Calculated properties

1. a 5-layer stack of WS2 in AbA BaB CbC BcB CbC stacking, sites lettered from the bottom, anions in capitals: rev-vdW-DF2 (remark: not checked against measurements) mean electrostatic potential at layer 2's atoms minus layer 1's (from the bottom) 8.9 mV, mean electrostatic potential at layer 3's atoms minus layer 2's (from the bottom) 60.8 mV, mean electrostatic potential at layer 4's atoms minus layer 3's (from the bottom) -0.3 mV, mean electrostatic potential at layer 5's atoms minus layer 4's (from the bottom) -8.1 mV
2. 5-layer stack of MoS2 in AbA CaC BcB CaC AcA stacking, stacking listed bottom to top, anions in uppercase: HSE06 on r²SCAN+rVV10 geometries (remark: not checked against measurements) mean electrostatic potential at layer 2's atoms minus layer 1's (from the bottom) 57.1 mV, mean electrostatic potential at layer 3's atoms minus layer 2's (from the bottom) 51.2 mV, mean electrostatic potential at layer 4's atoms minus layer 3's (from the bottom) -51.4 mV, mean electrostatic potential at layer 5's atoms minus layer 4's (from the bottom) -7.5 mV
3. stack of α-In2Se3 (fourfold side down), α-In2Se3 (fourfold side up) and α-In2Se3 (fourfold side down) (bottom to top) in AbBcA CbAaC BcCaB stacking, stacking listed bottom to top, anions in uppercase: HSE06 on r²SCAN+rVV10 geometries (remark: not checked against measurements) mean electrostatic potential at layer 2's atoms minus layer 1's (from the bottom) -6.7 mV, mean electrostatic potential at layer 3's atoms minus layer 2's (from the bottom) -11.6 mV
4. a 3-layer stack of WSi2N4 in AbBcBbA BaAcAaB AbBcBbA stacking, sites lettered from the bottom, anions in capitals: rev-vdW-DF2 (remark: not checked against measurements) mean electrostatic potential at layer 2's atoms minus layer 1's (from the bottom) 5.4 mV, mean electrostatic potential at layer 3's atoms minus layer 2's (from the bottom) -5.4 mV
5. 5-layer stack of BN in Ab Ca Bc Cb Bc stacking, stacking listed bottom to top, anions in uppercase: HSE06 on r²SCAN+rVV10 geometries (remark: not checked against measurements) mean electrostatic potential at layer 2's atoms minus layer 1's (from the bottom) -91.2 mV, mean electrostatic potential at layer 3's atoms minus layer 2's (from the bottom) -114.5 mV, mean electrostatic potential at layer 4's atoms minus layer 3's (from the bottom) -2.2 mV, mean electrostatic potential at layer 5's atoms minus layer 4's (from the bottom) -21.7 mV
6. a 5-layer stack of WSe2 in AbA BcB AbA BaB AcA stacking, sites lettered from the bottom, anions in capitals: LDA (remark: not checked against measurements) mean electrostatic potential at layer 2's atoms minus layer 1's (from the bottom) -49.5 mV, mean electrostatic potential at layer 3's atoms minus layer 2's (from the bottom) 61.5 mV, mean electrostatic potential at layer 4's atoms minus layer 3's (from the bottom) 0.1 mV, mean electrostatic potential at layer 5's atoms minus layer 4's (from the bottom) -76.9 mV
7. 3-layer MoSe2 with AbA CaC AbA stacking, stacking listed bottom to top, anions in uppercase: r²SCAN+rVV10 (remark: not checked against measurements) mean electrostatic potential at layer 2's atoms minus layer 1's (from the bottom) 54.2 mV, electron transfer upward from layer 1 to layer 2 -1.60 ×10¹² cm⁻², mean electrostatic potential at layer 3's atoms minus layer 2's (from the bottom) -54.2 mV, electron transfer upward from layer 2 to layer 3 1.60 ×10¹² cm⁻²
8. 3-layer stack of H-MoTe2 in AbA BcB CaC stacking, stacking listed bottom to top, anions in uppercase: HSE06 on r²SCAN+rVV10 geometries (remark: not checked against measurements) mean electrostatic potential at layer 2's atoms minus layer 1's (from the bottom) -43.0 mV, mean electrostatic potential at layer 3's atoms minus layer 2's (from the bottom) -58.7 mV
9. stack of α-In2Se3-type Ga2Se3 (fourfold side down), α-In2Se3-type Ga2Se3 (fourfold side down) and α-In2Se3-type Ga2Se3 (fourfold side up) (bottom to top) in AbBcA BcCaB CbAaC stacking, stacking listed bottom to top, anions in uppercase: r²SCAN+rVV10 (remark: not checked against measurements) mean electrostatic potential at layer 2's atoms minus layer 1's (from the bottom) -1189.4 mV, electron transfer upward from layer 1 to layer 2 -2.22 ×10¹² cm⁻², mean electrostatic potential at layer 3's atoms minus layer 2's (from the bottom) 36.6 mV, electron transfer upward from layer 2 to layer 3 -0.97 ×10¹² cm⁻²
10. 3-layer stack of InSe in AbbA CaaC AccA stacking, stacking listed bottom to top, anions in uppercase: r²SCAN+rVV10 (remark: not checked against measurements) mean electrostatic potential at layer 2's atoms minus layer 1's (from the bottom) 14.1 mV, electron transfer upward from layer 1 to layer 2 -0.42 ×10¹² cm⁻², mean electrostatic potential at layer 3's atoms minus layer 2's (from the bottom) -14.1 mV, electron transfer upward from layer 2 to layer 3 0.13 ×10¹² cm⁻²
11. a stack of α-In2Se3-type In2S3 (fourfold side down), α-In2Se3-type In2S3 (fourfold side up) and α-In2Se3-type In2S3 (fourfold side up) (bottom to top) in AbBcA BaCcB CbAaC stacking, sites lettered from the bottom, anions in capitals: r²SCAN+rVV10 (remark: not checked against measurements; rough, as the gap is nearly or fully closed) mean electrostatic potential at layer 2's atoms minus layer 1's (from the bottom) -37.0 mV, electron transfer upward from layer 1 to layer 2 0.71 ×10¹² cm⁻², mean electrostatic potential at layer 3's atoms minus layer 2's (from the bottom) 1492.3 mV, electron transfer upward from layer 2 to layer 3 3.51 ×10¹² cm⁻²
12. 3-layer stack of MoSi2N4 in AbBcBbA BaAcAaB AbBcBbA stacking, stacking listed bottom to top, anions in uppercase: rev-vdW-DF2 (remark: not checked against measurements) mean electrostatic potential at layer 2's atoms minus layer 1's (from the bottom) 5.4 mV, mean electrostatic potential at layer 3's atoms minus layer 2's (from the bottom) -5.4 mV